DFT results

r²SCAN+rVV10 predicts that the SiHCl<sub>3</sub> + bare siloxane-terminated α-quartz SiO<sub>2</sub>(0001) system (coverage 0.70 per nm², intact) has a smallest interatomic distance between non-bonded adsorbate Cl and surface Si atoms of 3.71 Å, a largest Si-Cl bond length change, adsorbed minus free molecule of -0.003 Å and a largest Si-H bond length change, adsorbed minus free molecule of 0.000 Å.